[r2SCAN meta-GGA] Heusler GdPd2In: electrons per atom (filled shells, Gd 5d) = 2.1, band centre from the Fermi level (filled shells, Gd 5d) = -2.77 eV, electrons per atom (filled shells, Gd 4f) = 7.1, band centre from the Fermi level (filled shells, Gd 4f) = -5.18 eV, electrons per atom (filled shells, Pd 4d) = 9.3, band centre from the Fermi level (filled shells, Pd 4d) = -3.12 eV
[r2SCAN meta-GGA] Y4Zn in C2/m: electrons per atom (filled shells, Y 4d) = 2.2, band centre from the Fermi level (filled shells, Y 4d) = -1.16 eV, electrons per atom (filled shells, Zn 3d) = 9.9, band centre from the Fermi level (filled shells, Zn 3d) = -7.24 eV
[r2SCAN meta-GGA] Sr5CaAl2O8F2 in Fmm2: electrons per atom (filled shells, Al 3p) = 0.7, band centre from the valence band top (filled shells, Al 3p) = -2.63 eV, electrons per atom (filled shells, O 2p) = 5.3, band centre from the valence band top (filled shells, O 2p) = -1.64 eV, electrons per atom (filled shells, F 2p) = 5.8, band centre from the valence band top (filled shells, F 2p) = -4.64 eV
[r2SCAN meta-GGA] SrAgGaF6 in P-31c: electrons per atom (filled shells, Ag 4d) = 10, band centre from the valence band top (filled shells, Ag 4d) = -0.60 eV, electrons per atom (filled shells, Ga 4s) = 0.4, band centre from the valence band top (filled shells, Ga 4s) = -6.94 eV, electrons per atom (filled shells, Ga 4p) = 0.5, band centre from the valence band top (filled shells, Ga 4p) = -5.04 eV
[r2SCAN meta-GGA] Sc4Fe3In16 in P4/mmm: electrons per atom (filled shells, In 5p) = 2.2, band centre from the Fermi level (filled shells, In 5p) = -3.49 eV
[r2SCAN meta-GGA] Sc3RuGe3 in C2/m: electrons per atom (filled shells, Sc 3d) = 1.8, band centre from the Fermi level (filled shells, Sc 3d) = -1.78 eV, electrons per atom (filled shells, Ru 4d) = 7.5, band centre from the Fermi level (filled shells, Ru 4d) = -2.43 eV, electrons per atom (filled shells, Ge 4s) = 1.4, band centre from the Fermi level (filled shells, Ge 4s) = -9.01 eV
[r2SCAN meta-GGA] Ba3Al in Cmcm: electrons per atom (filled shells, Ba 5p) = 6.0, band centre from the Fermi level (filled shells, Ba 5p) = -14.49 eV, electrons per atom (filled shells, Al 3p) = 3.3, band centre from the Fermi level (filled shells, Al 3p) = -0.78 eV
[r2SCAN meta-GGA] BaNiGa3 in Cmcm: electrons per atom (filled shells, Ba 5p) = 5.9, band centre from the Fermi level (filled shells, Ba 5p) = -13.09 eV, electrons per atom (filled shells, Ni 3d) = 8.9, band centre from the Fermi level (filled shells, Ni 3d) = -1.67 eV, electrons per atom (filled shells, Ga 4s) = 1.3, band centre from the Fermi level (filled shells, Ga 4s) = -5.91 eV